Calculated properties

We ran derived from the RPA on formation and cohesion (on PBEsol's orbitals) on tetragonal Ni2CaGe2 (I4/mmm, #139) and found that its RPA formation energy per Ca atom is -2.52 eV.